Compound & Case & Functional & Remark & Result \\
\hline
gas-phase protolysis Cu(dmap)2 + HN(CH3)2 → Cu(N(CH3)2)(dmap) + Hdmap & Hdmap: 1-dimethylamino-2-propanol, dmap: 1-dimethylamino-2-propoxide & ωB97M-V//ωB97X-D3(BJ) & - & Eckart-barrier tunneling enhancement factor at the highest saddle point at 100 °C 1; Eckart-barrier tunneling enhancement factor at the highest saddle point at 200 °C 1; Eckart-barrier tunneling enhancement factor at the highest saddle point at 300 °C 1; Eckart-barrier tunneling enhancement factor at the highest saddle point at 400 °C 1 \\
α-quartz SiO2(10-10) with 7.6 vicinal silanols per nm², after replacing 5.3 OH per nm² by F & reaction OH(surface) + 1/2 F2(g) → F(surface) + 1/2 O2(g) + 1/2 H2(g), 1.31 nm² supercell & rev-vdW-DF2//r²SCAN+rVV10 & not checked against measurements & cumulative average reaction energy up to this coverage, starting from zero -0.47 eV \\
polar orthorhombic (Pca21) HfO2 with Er on 6.25% of the cation sites and compensating vacancies on 1.56% of the O sites & (001) film at 0% biaxial strain, one quasi-random Hf30Er2O63 cell, uniform polarization reversal through the tetragonal structure & r²SCAN+rVV10 & the tetragonal structure is no minimum here, so the path may pass by others; 4f levels left out & cell volume per cation at the saddle point 33.44 Å^3; calculated bandgap (at the transition state) 4.28 eV \\
F in fcc Al (at the Σ3 (111)[1-10] coherent twin STGB) & 1.21 solute atoms/nm² & DFT (r2SCAN) & this method missed its lab check; the solute's site lies off the boundary plane & segregation energy at the most favorable segregation site, referenced to the lowest-energy bulk Al site (negative means segregation is favorable) -0.03 eV \\
C-type Dy2O3 & Pd on Dy's site, on the 8a site with 6 O neighbours at a mean 2.28 Å & r²SCAN with HSE06 band edges & less sure for a partly filled d or f shell; a charge may not be stable; the host's gap may be too narrow & (-/2-) double acceptor level above the valence band 3.96 eV; (-/2-) double acceptor level below the conduction band 1.50 eV; (2-/3-) triple acceptor level above the valence band 4.06 eV; (2-/3-) triple acceptor level below the conduction band 1.40 eV \\
bare (0001) surface of hexagonal La2O3 & etch step COF2(g) → COF (on 1 La and 1 O) + F (on 3 La), with the surface's La-O formed (COF2 breaking its C-F bond), cell area 1.20 nm² & r²SCAN+rVV10 & not checked against measurements; the adsorbed state is a chemically bound adduct; the path starts from an adduct & reactant adsorption energy (negative if bound) -2.02 eV \\
bare RuAl(110) & ordered monolayer of the alkyne C6H10 (R-C≡CH → RCC* + ½ H2, R = butyl), 3.99 molecules per nm², 1 per cell & BEEF-vdW on rev-vdW-DF2 geometries & not checked against measurements; r2SCAN+rVV10's magnetism here may be an artefact & reaction energy per molecule relative to the uncoated surface and gas-phase molecules (negative = favorable) -2.02 eV; Φ_bare 4.91 eV \\
bare Ta(110) surface & ordered monolayer of the alkyne C8H6 (R-C≡CH → RCC* + ½ H2, R = phenyl), 3.72 molecules per square nanometre, with 2 in the computational cell & rev-vdW-DF2 & not checked against measurements & reaction energy per molecule relative to the uncoated surface and gas-phase molecules (negative = favorable) -4.26 eV; areal reaction energy ΔE/A (uncoated surface and gas as reference, ΔE < 0 favorable) -15.9 eV/nm²; Φ_bare 4.99 eV \\